Calculated properties

According to PBEsol, the (11-20) surface of Cd2SeTe [P3m1] (11.1 Å film) has a mean distance to the nearest neighbour of 2.645 Å, a distance between the film's outermost nuclei of 9.584 Å and a shortest distance between two atoms of 2.557 Å.

According to HSE06@PBE, a 2D slab of MoSSe [P-3m1] (3-layer slab) (remark: doubtful) has an electron affinity of 4.20 eV.

According to r2SCAN, Y3Sc4N7 [R3m] has a calculated widest gap near the Fermi level of 0.359 eV and a calculated gap between filled and empty levels of 0.359 eV.

At the PBE level, Hf5N5SO [Cm] shows a volume of 13.1 Å³ per atom.

At the PBE level, MgGe2O5 [Cmcm] shows an electron effective mass of 0.29 electron masses.

At the SevenNet-l3i5 (machine-learned potential) level, the (001) surface plane of NiCoB2 [P21/m] (5.3 Å thick) shows a surface energy of 2.09 J/m².

According to PBE, the (11-20) surface of In2PAs [P3m1] (4.3 Å film) has a calculated smallest direct gap of 1.902 eV.

According to r2SCAN, iridium replacing platinum (Ir(Pt)) in Ni4Pd2PtMn [P4mm] (1/4 substitution) has a density of states within about 0.4 eV of the Fermi level of 0.906 states/eV per atom, a spin polarisation near the Fermi level of -55.66 %, a net spin moment of the cell of 33.33 μB and a largest spin moment on one atom of 3.835 μB.

According to r2SCAN+D3(BJ), a neutral germanium monovacancy (V(Ge)) (site 4 of 4) in Ge2SiN4 [Pm] (periodic cell with 28 atoms) has a largest spin moment on one atom of 0.731 μB.

At the B3LYP level, ScBS3 [R-3c] shows a calculated band gap of 2.76 eV.

At the LDA level, the (11-20) surface of InGaSbBi [R3m] (4.5 Å film) shows a surface energy of 0.43 J/m².

According to PBE+D3(BJ), a neutral Te vacancy in Zr2S3Te [P3m1] (24-atom cell) has a mean outward shift of the defect site's first shell of neighbours of 0.030 Å and a largest shift of a host atom of 0.032 Å.

At the PBEsol level, In5AlP3As3 [Cm] (remark: doubtful: it includes the strain energy of another functional's geometry) shows an energy of mixing from In2PAs and Al2PAs in the Cm structure of 13.55 meV/atom.

According to PET-MAD-S 1.6 (machine-learned potential), NbTa3Si4C8 [P3m1] has a bulk modulus of 210 GPa.

At the optB88-vdW level, the (100) surface plane of Pt2GeSi [Pmma] (7.4 Å thick) (remark: doubtful: it includes the strain energy of another functional's geometry) shows a surface energy of 0.71 J/m².

According to GW (G₀W₀@PBE), Al2In2S3Se [Pm] has a calculated band gap of 2.06 eV.

According to LDA, the (001) surface of rutile MoO2 [P42/mnm] (4.0 Å film) has a surface energy of 1.92 J/m².

At the PBEsol level, the (110) surface plane of cassiterite (stannic oxide) (10.1 Å thick) shows an electron affinity of 6.50 eV. When SnO2 (P42/mnm) is measured, the electron affinity is 4.8 eV.

According to PBE, the neutral vacancy (V(Au)) in hcp gold (periodic cell with 36 atoms) has a density of states within about 0.4 eV of the Fermi level of 0.283 states/eV per atom.

At the PBE level, the (100) surface of tetragonal WO3 [P4/ncc] (5.3 Å film) shows a surface energy of 0.76 J/m².

According to PBEsol, TiHfSi2O8 [Imm2] has an electron effective mass of 1.94 electron masses.

According to PBEsol, the (010) surface of ZrTiSi4 [Amm2] (3.6 Å film) has a mean distance to the nearest neighbour of 2.437 Å, a distance between the film's outermost nuclei of 2.743 Å and a shortest distance between two atoms of 2.359 Å.

According to PBEsol, RuFe2Ni [P4/mmm] (remark: doubtful: the cell is unstable against strain in DFT) has an elastic constant C11 of 237.7 GPa, an elastic constant C12 of 256.9 GPa, an elastic constant C13 of 161.9 GPa, an elastic constant C33 of 331.6 GPa and an elastic constant C44 of 130.4 GPa.

At the PBEsol level, ZnHgCd3Se5 [Cm] shows a calculated band gap of 0.21 eV.